compound & symmetry & method & remark & energy of mixing from Mg3P2 and Mg3As2 in the Pn-3m structure [meV/atom] \\
\hline
Mg₃AsP & Cmme & PBEsol & doubtful: the cell and its end members may not have kept one structure & 1.055 \\